{"formula": "amorphous InGaZnO4 of low density (5.24 g/cm³)", "case": "Zn atom (bonded to 3 O; to 4 O without the defect; 3.74 Å from the defect) at an O vacancy holding one H (charge +1; as H on metal; the missing O was bonded to 2 In, 1 Ga and 1 Zn; nearest metals Ga at 1.8 Å, Zn at 2.0 Å, In at 2.5 Å, In at 3.1 Å and In at 3.7 Å)", "xc": "DFT-r2SCAN", "remark": "such values missed their lab check; a learned potential made the glass", "C_Q(⁶⁷Zn) [MHz]": 54.2, "asymmetry parameter of the nuclear quadrupole interaction": 0.06}